First-principles data

Task: estimate the r²SCAN+rVV10 result for a lone Mo adatom on the Au-alloyed Ru(0001) surface, with Au in 25% of top-layer sites (remark: the slab's magnetism may be an artefact; the added element's arrangement is assumed).
Answer: distance to the nearest Ru atom (at its lowest site) 2.33 Å, height above the clean surface's outermost atom (at its lowest site) 1.35 Å, Bader charge (at its lowest site) 0.59 e and magnitude of its Hirshfeld spin moment (at its lowest site) 0.00 μB

Q: What does HSE give for a near-interface N dangling-bond defect (N bonded to two Si) with additional F in Si3N4/Si(001) (0.6 Å into the a-Si3N4 from interface 2) (remark: one site in one model; the site was built around H, so may be tight; a lower structure may be missing; not checked against measurements)?
A: The binding energy (positive if bound) relative to a free F atom (Fermi level at the VBM of Si) is 0.86 eV, the binding energy (positive if bound) relative to a free F atom (Fermi level at mid-gap of Si) is 0.30 eV and the binding energy (positive if bound) relative to a free F atom (Fermi level at the CBM of Si) is -0.27 eV.

Task: estimate the r²SCAN+rVV10 result for the band of the Al-O stretch of OH bonded to two Al (mixed with the bend of OH bonded to two Al; 2 modes per cell) at the reacting site after the step O-H* + O-MoF5* → (O)2MoF4* + HF (earlier: MoF6 binds at O-H and loses F as HF) on hydroxylated α-Al2O3(0001), with 15.3 bridging OH per nm² (1.4 nm² cell) (remark: such values missed their lab check in r2SCAN+rVV10; the product may have lower forms; less sure, as it couples to atoms that were held).
Answer: harmonic wavenumber (intensity-weighted mean) 705 cm-1

Q: What does r²SCAN+rVV10 give for Nb in place of Li at the 180° domain wall on (11-20) in R3c LiTaO3 (the Y wall, charge +4, defect at (0.25, 0.25, 0.25) of the non-polar parent's rhombohedral cell, one defect per 81 Å² of wall) (remark: not checked against measurements; the periodic cell distorts the wall's potential step; uncorrected for its images' field, which can attract the wall)?
A: The binding energy to the wall (positive if they attract) is 0.046 eV and the size of its energy difference between the two domains is 0.000 eV.